{"formula": "third intermediate in the aqueous cleavage of the Si-Si bond of SiF3-SiH2PH2 (a cluster model of phosphorus-doped silicon) by HF2⁻", "case": "3 further explicit waters, etchant at 1 mol/L, associative path; at this point: with the bond broken and a new group on the center", "xc": "B3LYP-D4/C-PCM", "Si-Si distance (bond to the leaving group) [Å]": 4.571}
{"formula": "second intermediate (Int2) in aqueous F⁻ cleavage of the Si-Si bond in the SiF3-SiH2SiH3 silicon cluster model", "case": "3 further explicit waters, etchant at 1 mol/L, associative path; at this point: adduct", "xc": "B3LYP-D4/C-PCM", "Si-Si distance (bond to the leaving group) [Å]": 2.391, "Si-O distance (new bond) [Å]": 2.009, "angle between the new bond and the bond to the leaving group [degrees]": 90}
{"formula": "first transition state in the aqueous cleavage of the Si-Si bond of Si(OH)-Si at a corner of a ten-atom cage cut from silicon and capped with H, as on a (111) face (a cluster model of silicon) by HF with H3O⁺", "case": "3 further explicit waters, etchant at 1 mol/L, its parts already together, associative path; at this point: Si-F forms and H transfer", "xc": "B3LYP-D4/C-PCM", "Si-Si distance (bond to the leaving group) [Å]": 2.344, "magnitude of the imaginary frequency [cm-1]": 158, "Si-F distance (forming bond) [Å]": 2.187, "angle between the forming bond and the bond to the leaving group [degrees]": 83}
{"formula": "the second transition state in the aqueous oxidation of the Si-Si bond of SiH(OSiH3)2-SiH3 (a cluster model of silicon's native oxide) by H2O2 with F⁻", "case": "3 further explicit waters, etchant at 1 mol/L, its parts already together, multistep oxidation; at this point: Si-O forms, Si-Si breaks and O-O breaks", "xc": "B3LYP-D4/C-PCM", "Si-Si distance (bond to the leaving group) [Å]": 2.446, "magnitude of the imaginary frequency [cm-1]": 469}
{"formula": "first transition state in the aqueous cleavage of the Si-Si bond of SiH-Si at a corner of a ten-atom cage cut from silicon and capped with H, as on a (111) face (a cluster model of silicon) by OH⁻", "case": "3 further explicit waters, etchant at 1 mol/L, associative path; at this point: Si-O forms", "xc": "B3LYP-D4/C-PCM", "Si-Si distance (bond to the leaving group) [Å]": 2.340, "magnitude of the imaginary frequency [cm-1]": 106, "Si-O distance (forming bond) [Å]": 2.546, "angle between the forming bond and the bond to the leaving group [degrees]": 82}
{"formula": "second intermediate in the aqueous cleavage of the Si-Si bond of Si(OSiH3)(SiH3)2-SiH3 (a cluster model of silicon under its native oxide) by HF2⁻", "case": "3 further explicit waters, etchant at 1 mol/L, associative path; at this point: with the bond broken and a new group on the center", "xc": "B3LYP-D4/C-PCM", "Si-Si distance (bond to the leaving group) [Å]": 3.847, "Si-F distance (new bond) [Å]": 1.649, "angle between the new bond and the bond to the leaving group [degrees]": 173}
{"formula": "Si(OH)3–Si(GeH3)3 molecule in water", "case": "starting structure, before any attack on the bond at the dash", "xc": "B3LYP-D4/C-PCM", "Si-Si distance (bond to the leaving group) [Å]": 2.329}
{"formula": "first transition state in the aqueous oxidation of the Si-Si bond of SiH3-SiH3 (a cluster model of silicon) by H2O2", "case": "6 further explicit waters, etchant at 1 mol/L, multistep oxidation; at this point: Si-O forms and 2 H transfers", "xc": "B3LYP-D4/C-PCM", "Si-Si distance (bond to the leaving group) [Å]": 2.347, "magnitude of the imaginary frequency [cm-1]": 78, "Si-O distance (forming bond) [Å]": 2.331, "angle between the forming bond and the bond to the leaving group [degrees]": 81}
{"formula": "earliest intermediate in the solution-phase (aqueous) Si-Si bond cleavage of Si(SiH3)3-SiH3 (silicon cluster model) by OH⁻", "case": "3 further explicit waters, etchant at 1 mol/L, associative path; at this point: adduct", "xc": "B3LYP-D4/C-PCM", "Si-Si distance (bond to the leaving group) [Å]": 2.823, "Si-O distance (new bond) [Å]": 1.812, "angle between the new bond and the bond to the leaving group [degrees]": 178}
{"formula": "first activated complex in the wet oxidation of the Si-Si bond of silicon cluster Si(OH)3-SiH2SiH3 by H2O2 in aqueous solution", "case": "3 further explicit waters, etchant at 1 mol/L, multistep oxidation; at this point: Si-O forms and H transfer", "xc": "B3LYP-D4/C-PCM", "Si-Si distance (bond to the leaving group) [Å]": 2.361, "magnitude of the imaginary frequency [cm-1]": 543, "Si-O distance (forming bond) [Å]": 1.971, "angle between the forming bond and the bond to the leaving group [degrees]": 84}
{"formula": "first intermediate in the aqueous cleavage of the Si-Si bond of SiH(NH2)2-SiH3 (a cluster model of silicon-rich nitride) by F⁻", "case": "3 further explicit waters, etchant at 1 mol/L, associative path; at this point: adduct", "xc": "B3LYP-D4/C-PCM", "Si-Si distance (bond to the leaving group) [Å]": 2.364, "Si-F distance (new bond) [Å]": 1.827, "angle between the new bond and the bond to the leaving group [degrees]": 91}
{"formula": "third transition state in the aqueous cleavage of the Si-Si bond of Si(OH)F-Si on an edge of a ten-atom cage cut from silicon and capped with H, as on a (100) face (a cluster model of silicon) by NH2O⁻", "case": "3 further explicit waters, etchant at 1 mol/L, associative path; at this point: H transfer", "xc": "B3LYP-D4/C-PCM", "Si-Si distance (bond to the leaving group) [Å]": 4.146, "magnitude of the imaginary frequency [cm-1]": 1104}
{"formula": "second transition state in the aqueous cleavage of the Si-Si bond of Si(SiH3)(OH)2-SiH3 (a cluster model of silicon) by water", "case": "6 further explicit waters, in pure water, associative path; at this point: Si-Si breaks", "xc": "B3LYP-D4/C-PCM", "Si-Si distance (bond to the leaving group) [Å]": 3.010, "magnitude of the imaginary frequency [cm-1]": 107}
{"formula": "intermediate in the aqueous oxidation of the Si-Si bond of Si(NH2)3-SiH3 (a cluster model of silicon-rich nitride) by H2O2", "case": "3 further explicit waters, etchant at 1 mol/L, multistep oxidation; at this point: adduct", "xc": "B3LYP-D4/C-PCM", "Si-Si distance (bond to the leaving group) [Å]": 2.374, "Si-O distance (new bond) [Å]": 1.790, "angle between the new bond and the bond to the leaving group [degrees]": 87}
{"formula": "first activated complex in the wet oxidation of the Si-Si bond of silicon cluster Si(SiH3)(OH)2-SiH3 by H2O2 in aqueous solution", "case": "4 further explicit waters, etchant at 1 mol/L, multistep oxidation; at this point: Si-O forms and H transfer", "xc": "B3LYP-D4/C-PCM", "Si-Si distance (bond to the leaving group) [Å]": 2.364, "magnitude of the imaginary frequency [cm-1]": 460, "Si-O distance (forming bond) [Å]": 1.989, "angle between the forming bond and the bond to the leaving group [degrees]": 85}
{"formula": "second transition state in the aqueous oxidation of the Si-Si bond of Si(OH)3-SiH2OH (a cluster model of silicon) by peracetic acid", "case": "3 further explicit waters, etchant at 1 mol/L, multistep oxidation; at this point: Si-O forms, Si-Si breaks and O-O breaks", "xc": "B3LYP-D4/C-PCM", "Si-Si distance (bond to the leaving group) [Å]": 2.409, "magnitude of the imaginary frequency [cm-1]": 412, "Si-O distance (forming bond) [Å]": 2.274, "angle between the forming bond and the bond to the leaving group [degrees]": 46}
{"formula": "the second transition state in the aqueous cleavage of the Si-Si bond of Si(SiH3)2F-SiH3 (a cluster model of silicon) by HF with H3O⁺", "case": "3 further explicit waters, etchant at 1 mol/L, its parts already together, associative path; at this point: Si-Si breaks and 3 H transfers", "xc": "B3LYP-D4/C-PCM", "Si-Si distance (bond to the leaving group) [Å]": 3.942, "magnitude of the imaginary frequency [cm-1]": 80}
{"formula": "third intermediate in the aqueous cleavage of the Si-Si bond of SiF3-Si(OH)3 (a cluster model of silicon) by F⁻", "case": "3 further explicit waters, etchant at 1 mol/L, associative path; at this point: with the bond broken and a new group on the center", "xc": "B3LYP-D4/C-PCM", "Si-Si distance (bond to the leaving group) [Å]": 4.794, "Si-O distance (new bond) [Å]": 1.670, "angle between the new bond and the bond to the leaving group [degrees]": 52}
{"formula": "the intermediate in the aqueous oxidation of the Si-Si bond of SiF3-SiH2CH3 (a cluster model of carbon-doped silicon) by peracetic acid", "case": "3 further explicit waters, etchant at 1 mol/L, multistep oxidation; at this point: adduct", "xc": "B3LYP-D4/C-PCM", "Si-Si distance (bond to the leaving group) [Å]": 2.359, "Si-O distance (new bond) [Å]": 1.817, "angle between the new bond and the bond to the leaving group [degrees]": 87}
{"formula": "second intermediate in the aqueous oxidation of the Si-Si bond of Si(OH)3-Si(GeH3)3 (a cluster model of SiGe) by peracetic acid", "case": "3 further explicit waters, etchant at 1 mol/L, multistep oxidation; at this point: adduct", "xc": "B3LYP-D4/C-PCM", "Si-Si distance (bond to the leaving group) [Å]": 2.367}